ωB97M-V//ωB97X-D3(BJ) gives gaseous RuOF2 (name: difluorooxoruthenium) a change in the anion's energy on relaxing from the neutral's geometry of -0.42 eV.
a collision-limit estimate on PBE0-D3(BJ) predicts that the gas-phase reaction InMe3(NH2Me) → InMe3 + MeNH2 (remark: not checked against measurements) has a log10 of an upper bound on the high-pressure rate constant in s⁻¹ (200 °C) of 10.3, a log10 of an upper bound on the high-pressure rate constant in s⁻¹ (300 °C) of 11.6 and a log10 of an upper bound on the high-pressure rate constant in s⁻¹ (400 °C) of 12.5.
PBEsol gives Al,Ce-codoped m-HfO2 (P21/c), 12.5% Al and 6.25% Ce per cation site, compensating V_O on 3.12% of O sites (0 GPa, Hf26Al4Ce2O62 quasirandom supercell, single configuration) (remark: not checked against measurements) an energy relative to the polar Pca21 phase of -53.8 meV per formula unit.
HISS + transition-state theory with r2SCAN prefactors predicts that H interstitial in amorphous In-Ga-Zn-O (In:Ga:Zn = 1:4:1) (average over samples) (remark: a learned potential made the glass; the activation energy is too high, to judge by measurements) has a log10 of the defect's diffusivity in cm²/s (at 100 °C, Fermi level at the conduction band minimum, with trapping at charge -1) of -24.4, a log10 of the defect's diffusivity in cm²/s (at 200 °C, Fermi level at the conduction band minimum, with trapping at charge -1) of -19.5, a log10 of the defect's diffusivity in cm²/s (at 300 °C, Fermi level at the conduction band minimum, with trapping at charge -1) of -16.3 and a log10 of the defect's diffusivity in cm²/s (at 400 °C, Fermi level at the conduction band minimum, with trapping at charge -1) of -14.0.
r2SCAN+rVV10 predicts that the reaction AlMe2* → AlMe* + Me* (further dissociation; following AlMe3 → AlMe2* + Me*; the grafted Al is bonded to three Ru of the surface) on unpassivated Ru(0001) surface (1.01 nm² surface cell) (remark: not checked against measurements; a higher saddle may lie on the way; a ligand had already left the adsorbed group, unlike in the equation; the starting fragment isn't quite the equation's; the surface rearranged as it relaxed) has an activation barrier of 0.91 eV.
PBEsol on r2SCAN geometries gives Zn at the Ta position (Zn_Ta) in TaSi2 [P6_222] (remark: not checked against measurements) a solution energy (against bulk Zn and bulk Ta) of 3.59 eV.
HSE06 ΔSCF on r2SCAN+rVV10 geometries gives a surface Hf atom (bonded to 6 O and H, and to C of the adsorbate; 1.5 Å below the adsorbate-free surface's top heavy atom) beside intact adsorbed HfCp(NMe2)3 on clean monoclinic HfO2(-111) surface (surface concentration Γ = 0.76 nm⁻²) (remark: its lab check passed, but had no case like this; less sure for a transition metal in a compound) a core-level Hf 4f7/2 binding-energy shift (relative to the substrate's own line) of 0.05 eV.
optB88-vdW//r2SCAN+rVV10 gives the reaction O-H* + Ru(PhEt)(Et-chd) → O-Ru(PhEt)(Et-chd·H)* (Ru(PhEt)(Et-chd) = (1-ethyl-1,4-cyclohexadiene)(ethylbenzene)ruthenium) at a full inhibitor layer of trimethoxy(propyl)silane (bound by Si(nPr)(OMe)3 + H* → SiC5H13O2* + CH4O; 2.8 per nm²) on amorphous SiO2 with 4.1×10¹⁴ OH/cm² (1.45 nm² supercell) (remark: not checked against measurements; a structure isn't fully relaxed; crowded by its periodic images; from a constrained structure, not a true saddle; one patch of a glass that a learned potential made; the slab has a lower form) an activation barrier (from the adsorbed state) of 6.28 eV.
DD-r2SCAN predicts that Ag in an interstitial position (Ag_i) in β-Si3N4 (net spin moment: 1 μB for charge 0, 0 μB for charge -1) has a transition level above valence band (0/-1) of 5.39 eV and a transition level below conduction band (0/-1) of 1.56 eV.
HSE06 predicts that a native O interstitial paired with Ge at the Zr position (O_i–Ge_Zr) in monoclinic ZrO2 (lowest-energy configuration for each charge state) (remark: not checked against measurements) has a lowest principal value of the elastic dipole (positive if it expands the crystal) (charge -2, Fermi level at the valence band top) of -9.4 eV, a middle principal value of the elastic dipole (positive if it expands the crystal) (charge -2, Fermi level at the valence band top) of -2.5 eV and a highest principal value of the elastic dipole (positive if it expands the crystal) (charge -2, Fermi level at the valence band top) of 11.6 eV.
r2SCAN gives diffusion of the interstitial H along the Σ3 (111)[1-10] symmetric tilt grain boundary in CsCl-type RhAl (remark: not checked against measurements) a migration barrier (along [1-10]) of 0.66 eV, a migration barrier (along [11-2]) of 0.66 eV, a migration barrier in the easiest direction minus the bulk's of 0.31 eV and a migration barrier in the easiest direction minus the bulk's, plus the segregation energy of -0.62 eV.
r2SCAN gives Bi on C's site in C [Fd-3m] a unpaired electrons (charge +1) of 0.0, a unpaired electrons (charge 0) of 1, a unpaired electrons (charge -1) of 0.0 and a local moment on the Bi atom (charge 0, in its PAW sphere) of 0.06 μB.
HSE06 on r2SCAN geometries gives an O atom (bonded to 3 Ga; 3.26 Å from the defect) at interstitial H (charge -1; as a hydroxyl; nearest metals Ga at 2.6 Å, Ga at 2.6 Å, Ga at 2.8 Å, Ga at 2.9 Å and Ga at 3.1 Å) in amorphous Ga2O3 (remark: such values missed their lab check; a learned potential made the glass; metals trap two of the electrons, and in HSE06 such forms are almost never as stable as charge +1; includes a lasting rearrangement of the glass) a quadrupole coupling C_Q of ¹⁷O of 5.22 MHz.
r2SCAN-D4//ωB97X-D3(BJ) predicts that RhCl(PF3)2 + SiH2 → Rh(SiH2Cl)(PF3)2 (insertion, gas phase) (remark: the same calculation in ωB97M-V missed its lab check on transition metals' reaction enthalpies) has a reaction enthalpy at 298 K of -303.6 kJ/mol.
PBEsol gives a 3-atom Ag cluster on monolayer WSe2 (unreacted with the surface) (remark: the same calculation in r2SCAN+rVV10 missed its lab check) an energy of the heaped or upright form less the flat-lying form of -0.28 eV.
rev-vdW-DF2//r2SCAN+rVV10 gives acetone adsorbed on bare monoclinic WO3(001) (molecular adsorption, coverage 0.92 nm⁻²) an adsorption energy (negative if bound) of -1.18 eV.